Simulation summary

When a Ga atom (bonded to 5 O; 3.35 Å from the defect) at interstitial H (charge +1; as a hydroxyl; nearest metals In at 2.5 Å, In at 2.7 Å, Ga at 2.7 Å, Ga at 2.9 Å and In at 3.1 Å) in am-InGaZnO$_{4}$ is calculated with HSE06 on r²SCAN geometries (remark: such values missed their lab check; a learned potential made the glass), the nuclear quadrupole coupling constant C_Q of ⁷¹Ga is 21.2 MHz.

We ran HSE06 on r²SCAN geometries on a Ga atom (neighbours O at 1.78, 1.84, 1.85 and 1.86 Å; nearest metal Ga at 2.80 Å; 2.35 Å from the defect) at an O vacancy (charge +2; the missing O was bonded to 3 Ga; nearest metals Ga at 2.2 Å, Ga at 2.4 Å, Ga at 2.7 Å, Ga at 3.4 Å and Ga at 3.5 Å) in am-Ga$_{2}$O$_{3}$ (remark: such values missed their lab check; a learned potential made the glass; the sign means little, as η is near 1) and found that its nuclear quadrupole coupling constant C_Q of ⁷¹Ga is 19.5 MHz and its EFG asymmetry parameter η is 0.89.